Computed values

SiO2 on the polar faces of GaN, Ga dangling bond (backed by three N) with Si in place of the Ga (charge 0; 0.6 Å into the GaN from the interface at the Ga face (0001) of GaN; nearest its centre are Si at 0.0 Å, N at 1.9 Å and N at 1.9 Å) in a stack
functional: PBEsol on HSE06 geometries
remark: atoms' shifts narrowly missed their lab check; one small model of the interface
initial-state contribution to the defect-induced Ga 2p binding-energy shift ΔE$_{B}$ of an individual atom 3.2 Å from the defect center (algebraically lower of 2 distinct shifts at that distance): 0.08 eV
initial-state Ga 2p BE shift due to the defect for the atom with the higher of 2 distinct values 3.2 Å from its center: 0.14 eV
change in initial-state Ga 2p binding energy caused by the defect at one atom 3.3 Å from its centre: 0.04 eV
change in initial-state Ga 2p binding energy caused by the defect at one atom 3.4 Å from its centre: 0.11 eV
change in initial-state O 1s binding energy caused by the defect at one atom 3.4 Å from its centre: 0.03 eV
change in initial-state O 1s binding energy caused by the defect at one atom 3.5 Å from its centre: 0.00 eV

amorphous SiO2 on amorphous InGaZnO4, O vacancy with added N (charge -1; 1.3 Å into the amorphous InGaZnO4 from the interface; nearest its centre are N at 0.0 Å, Ga at 1.9 Å and In at 2.1 Å) in a stack
functional: PBEsol on HSE06 geometries
remark: atoms' shifts narrowly missed their lab check; one small model of the interface
change in initial-state Ga 2p binding energy caused by the defect at one atom 1.9 Å from its centre: -0.33 eV
defect-induced initial-state In 3d binding-energy shift averaged over 2 atoms 2.1 Å from the defect center: -0.27 eV
change in initial-state Zn 2p binding energy caused by the defect at one atom 2.2 Å from its centre: -0.59 eV
defect-induced initial-state O 1s binding-energy shift averaged over 2 atoms 2.9 Å from the defect center: -0.48 eV
initial-state contribution to the defect-induced O 1s binding-energy shift ΔE$_{B}$ of an individual atom 3.0 Å from the defect center (algebraically lower of 2 distinct shifts at that distance): -0.63 eV
initial-state O 1s BE shift due to the defect for the atom with the higher of 2 distinct values 3.0 Å from its center: -0.32 eV

amorphous HfO$_{2}$ film on amorphous InGaZn$_{4}$O$_{7}$, O vacancy (charge 0; 2.7 Å into the amorphous InGaZn4O7 from the interface; nearest its centre are Ga at 1.5 Å, Zn at 1.7 Å and Zn at 2.0 Å) in a stack
functional: PBEsol on HSE06 geometries
remark: atoms' shifts narrowly missed their lab check; one small model of the interface
change in initial-state Ga 2p binding energy caused by the defect at one atom 1.5 Å from its centre: 0.45 eV
change in initial-state Zn 2p binding energy caused by the defect at one atom 1.7 Å from its centre: 0.65 eV
initial-state contribution to the defect-induced Zn 2p binding-energy shift ΔE$_{B}$ of an individual atom 2.0 Å from the defect center (algebraically lower of 2 distinct shifts at that distance): 0.46 eV
initial-state Zn 2p BE shift due to the defect for the atom with the higher of 2 distinct values 2.0 Å from its center: 0.56 eV
change in initial-state O 1s binding energy caused by the defect at one atom 2.6 Å from its centre: -0.02 eV
initial-state contribution to the defect-induced O 1s binding-energy shift ΔE$_{B}$ of an individual atom 2.7 Å from the defect center (algebraically lower of 2 distinct shifts at that distance): 0.05 eV